one-shot HSE06 on r2SCAN+rVV10 orbitals and geometries run on polar o-phase (Pca21) ZrO2 (010) film with 6 layers of metal ions and vacuum on both sides, polar axis c, with 2 HF taken up on each face per 27 Å² cell (remark: not checked against measurements; sensitive to the arrangement of H; the k-mesh can miss a band edge) finished: electron affinity from the bulk band edge for the surface with the higher vacuum level = 2.42 eV, χ (bulk CBM, lower-E_vac side) = 2.27 eV
DD-PBE0 on r2SCAN geometries run on interstitially incorporated Co in amorphous CaMgSi2O6, charge +2, mean over cells (remark: not checked against measurements; a learned potential made the glass) finished: ΔE‡ for 10 Å migration from the lowest-energy site = 2.26 eV
r2SCAN molecular dynamics run on H-terminated Si(100)-(2×1) (initially one H per dimer atom) with 6.8 H atoms per nm² replaced by F, recoil ejection of SiF from the surface, kick along the outward normal to the group SiF as a whole, which has 3 Si-Si bonds to the surface and whose Si lies 1.51 Å below the highest atom, 1.18 nm² cell at 0 K, one trajectory after a recoil of 8.461 eV finished: net restoring force F acting on the recoiling SiF at 9.01 fs = 3.46 eV/Å, net restoring force F acting on the recoiling SiF at 18.86 fs = 4.64 eV/Å, net restoring force F acting on the recoiling SiF at 30.74 fs = 2.26 eV/Å, net restoring force F acting on the recoiling SiF at 45.5 fs = 1.12 eV/Å, net restoring force F acting on the recoiling SiF at 61.26 fs = 1.09 eV/Å, net restoring force F acting on the recoiling SiF at 81.16 fs = 0.96 eV/Å
r2SCAN-D4//PBE0-D3(BJ) run on gas-phase reaction [BMe2(OEt)]2 → 2 BMe2(OEt) (remark: not checked against measurements) finished: ΔH_diss(298 K) = 20.2 kJ/mol